ZrTa3Ga2 (#42) by PET-OMAD-S (machine-learned potential) → Voigt–Reuss–Hill shear modulus 90.06 GPa, Young's modulus (Voigt–Reuss–Hill average) 226.8 GPa, VRH Poisson's ratio 0.259, polycrystalline P-wave velocity 4.724 km/s, transverse acoustic velocity vT in polycrystalline form 2.693 km/s, θD from the mean sound velocity 344.9 K
Mn2FeNi (#123), Fe-site Ru, sublattice concentration 1/8 by DFT (PBEsol) → D(E) averaged from about 0.4 eV below to about 0.4 eV above EF 1.088 states/eV per atom, degree of spin polarisation around EF 28.65 %, cell spin magnetic moment 58.58 μ_B, maximum site-projected spin moment 2.834 μ_B
Ni2AuSn2 (#156) by DFT-LDA (remark: doubtful: it includes the strain energy of another functional's geometry) → ΔEf -0.18 eV atom⁻¹
ScZrFeSi2 (#12) by r²SCAN+rVV10 → D(E) averaged from about 0.4 eV below to about 0.4 eV above EF 0.605 states/eV per atom
Nb6Mo5Al (Immm), (001) surface, 13.6 Å film by PET-MAD-S 1.6 (machine-learned potential) → E_surf 2.84 J m⁻²
Mg2Ta2O7 (P-1), (010) surface, 15.4 Å film by DFT (r2SCAN) → calculated energy band gap 4.46 eV
CsKO8Cl2 (#166) by mTASK → calculated energy band gap 9.80 eV
Sr2Pt2GaAl (#15), neutral Ga-site vacancy, 24-atom cell, μi = μi(pure element) by hybrid DFT (HSE06) (remark: doubtful: it includes the strain energy of another functional's geometry) → E_f 1.48 eV